Computed values

Task: estimate the r2SCAN, from the Fermi surface result for BaNb3O6 in P6322, No. 182.
Answer: average Drude plasma frequency 1.99 eV